Mo3Ir (space group Pm-3n), Cu substituting for Ir, 1 in 8 / TM / density of states within about 0.4 eV of the Fermi level: 1.026 states/eV per atom
B2 cobalt aluminide (space group Pm$\bar{3}$m, No. 221), substitutional Mn impurity at the Al site, 12.5% Mn substitution / SOGGA11 / density of states within about 0.4 eV of the Fermi level: 0.597 states/eV per atom / spin polarisation near the Fermi level: 32.78 % / net spin moment of the cell: 4.91 μB / largest spin moment on one atom: 3.014 μB
ZnCuNiY (space group R3m, No. 160) / DFT (PBEsol) / density of states within about 0.4 eV of the Fermi level: 0.565 states/eV per atom
ScCoSn4 (space group Fmmm) / optB88-vdW / density of states within about 0.4 eV of the Fermi level: 0.554 states/eV per atom